Simulation summary

DFT (PBEsol) gives HfNiSi4Ti2 (space group Pm, No. 6) a density of states within about 0.2 eV of the Fermi level of 0.579 states/eV per atom.
DFT (PBE) gives CoNi2Ru (space group Cmmm, No. 65) a volume of 11.8 Å³/atom.
DFT (PBE) predicts that Rh2Sr8V3 (space group P-4m2, No. 115) has a volume of 34.9 Å³/atom.
r²SCAN+SOC predicts that Ge3Si7Sn4 (space group R3m, No. 160) has a calculated band gap of 0.00 eV.
DFT (PBE) gives an ultrathin sheet of C (uniaxial strain ε_yy = -0.5%, y in-plane and ⊥ shortest lattice vector) (remark: doubtful: the k-mesh, or the interpolation on it, may be too coarse) an energy relative to the unstrained cell of 0.303 meV/atom and a uniaxial stress, positive in tension of -1.261 N/m.
DFT (r2SCAN) predicts that ordered Sn0.2Si0.8C (space group P3m1, No. 156) (+1.5% (0001) biaxial strain) has an electron effective mass of 0.33 m_e.
LAK gives PbSiSn (space group C2/m, No. 12) a density of states within about 0.2 eV of the Fermi level of 0.332 states/eV per atom.
BLYP gives AgAuCl3Cs (space group Ama2, No. 40) (remark: doubtful) a hole mass (harmonic mean over directions) of 3.500 m_e.